According to r²SCAN, a neutral iron-site vacancy (V_Fe) in CeFeGe2 (space group P-1) (Fe-rich chemical potentials) has a formation enthalpy of 0.1 eV. At the r2SCAN+rVV10 level, ordered K0.75Na0.25Ir2ZnGe2 (space group P4mm) shows a net spin moment of 0.0 μB/atom. At the r²SCAN level, Ni2CuSi (space group I4/mmm) shows an E_f of -0.3 eV per atom. At the r²SCAN level, the (101) surface plane of AgCuAl2Te4 (space group I-4) shows a γ_surf of 0.4 J/m^2. According to r²SCAN, ordered BeSn0.5Ge0.5P2 (space group I-4) has a volume of 19 Å^3/atom. At the r²SCAN level, La5Th3Ge6 (space group R3) shows a K_0 of 64 GPa. According to r²SCAN, La2SbN (space group Cmcm) has an E_f of -1.5 eV per atom. At the r2SCAN+rVV10 level, the (110) surface plane of VTc2Ga (space group Fm-3m) shows a γ_surf of 2.7 J/m^2. At the r²SCAN level, MgV3Ru4 (space group Im-3m) shows an E_f of -0.3 eV per atom. At the r²SCAN level, the (110) surface of ZnBeSnSiN4 (space group I-4) shows a γ_surf of 2.1 J/m^2. At the r²SCAN level, Ti2AuGa5 (space group P4/mmm) shows a crystallographic density D_x of 8.50 g/cm^3, an energy relative to competing phases of 34 meV per atom, a cohesive energy per atom of 3.76 eV per atom and an electronic density of states at the Fermi level N(E_F) of 0.40 per eV per atom. At the r²SCAN level, Ra3Cl (space group P6322) shows an E_f of -1.0 eV per atom. According to BEEF-vdW, CaEu2Ag2 (space group R-3) has an E_f of -0.3 eV per atom. At the HSE level, Ca2C3H3Br4 (space group P-3) shows a theoretical minimum direct band gap of 3.04 eV and a theoretical fundamental gap including spin–orbit effects of 3.03 eV. At the HSE level, WN2 (space group P63/mmc) shows a theoretical minimum direct band gap of 2.21 eV, a theoretical fundamental gap including spin–orbit effects of 1.73 eV, a crystallographic density D_x of 12.51 g/cm^3 and an energy relative to competing phases of 92 meV per atom. When WN2 (hexagonal) is measured, the density is 7700 kg/m³, or 7.7 g/cm³. According to HSE06+D3, TaRe7Te8Se8Cl32 (space group P1) has a volume of 27 Å^3/atom. According to r²SCAN, Ti9S10 (space group Cm) has a volume of 16 Å^3/atom. According to r²SCAN, Lu3BiS6 (space group Ia-3) has a volume of 25 Å^3/atom. At the r²SCAN level, ordered KHf0.5Zr1.5N3 (space group Amm2) shows an E_f of -1.6 eV per atom. According to r2SCANh, Ti4Sn14IrNbO40 (space group P-1) has a theoretical bandgap energy of 1.9 eV. According to r2SCAN+rVV10, ordered Hg0.25Zn0.75S (space group P-43m) has an E_f of -0.8 eV per atom. At the DD-RSH-CAM level, X2-scandium monosilicate shows a theoretical E_g^dir − E_g (DD-RSH-CAM) of 0.04 eV. At the r²SCAN level, DyOBr (space group P4/nmm) shows a crystallographic density D_x of 6.83 g/cm^3 and an energy relative to competing phases of -102 meV per atom. At the r2SCANh level, Ca8PtGe15O40 (space group Pm) shows a theoretical bandgap energy of 2.7 eV.